Computed values

With r2SCAN meta-GGA, we obtain for Ag<sub>Cu</sub> in Ti<sub>2</sub>FePt<sub>2</sub>CuAl<sub>2</sub> (space group P-4m2, No. 115) (1/4 substitution) a lattice parameter a of 4.312 Å, a c of 6.159 Å, a doped-site bond distance d<sub>avg</sub>, averaged over the 8 nearest neighbours of 2.709 Å and a ΔV<sub>atom</sub>/V<sub>atom</sub> of 1.244 %. With rev-vdW-DF2, we obtain for Se<sub>Mo</sub><sup>×</sup> (next to 6 S) in ordered W<sub>0.25</sub>Mo<sub>0.75</sub>SSe (space group P-6m2, No. 187) (36 atoms per supercell) (remark: doubtful) a total spin moment m<sub>s</sub> of the cell of 0.065 μ_B and a maximum site-projected spin moment of 0.023 μ_B. Calculations on Si<sub>2</sub>As<sub>2</sub>O (space group Cmc2<sub>1</sub>, No. 36) with TM yield a computed electronic band gap of 1.31 eV. With r2SCAN meta-GGA, we obtain for Co<sub>Ni</sub><sup>×</sup> in Co<sub>5</sub>Ni<sub>2</sub>Al<sub>7</sub> (space group C2/m, No. 12) (28 atoms per supercell) a maximum host-atom displacement Δr<sub>max</sub> of 0.025 Å. With PET-MAD-S 1.6 (machine-learned potential), we obtain for the (11-20) facet of Hf<sub>2</sub>GaN (space group R3m, No. 160) (4.8 Å thick layer) a γ<sub>surf</sub> of 2.03 J/m². With PET-OMat-S (machine-learned potential), we obtain for the (110) facet of Nb<sub>2</sub>VMo (space group F-43m, No. 216) (8.9 Å thick layer) a γ<sub>surf</sub> of 2.18 J/m². With optB88-vdW, we obtain for Heusler ScPd<sub>2</sub>Sn (space group Fm-3m, No. 225) (remark: doubtful: it includes the strain energy of another functional's geometry) a formation energy per atom of -0.79 eV atom⁻¹. With r2SCAN+SOC, we obtain for the (100) facet of LaAg<sub>3</sub>Al (space group I4mm, No. 107) (6.4 Å thick layer) a work function Φ of 3.44 eV. Calculations on V<sub>As</sub><sup>×</sup> (site 2 of 2) in Al<sub>3</sub>N<sub>2</sub>As (space group P3m1, No. 156) (48-atom supercell, elemental reference states) with PET-MAD-S 1.6 (machine-learned potential) yield an E<sub>form</sub> of -0.13 eV. With DFT (PBEsol), we obtain for the (100) facet of U<sub>2</sub>Co<sub>2</sub>In (space group P4/mbm, No. 127) (14.6 Å thick layer) a work function Φ of 3.35 eV. Calculations on δ-TiN with HSEsol yield a DOS near E<sub>F</sub> (about ±0.4 eV) of 0.329 states/eV per atom. With DFT (PBEsol), we obtain for a (110) slab of VMnAl<sub>2</sub> (thickness ≈ 12 Å, In substituted for the outermost Al) (remark: doubtful) a DOS near E<sub>F</sub> (about ±0.2 eV) of 0.590 states/eV per atom, a spin polarization near the Fermi level of -37.29 % and a maximum site-projected spin moment of 1.993 μ_B.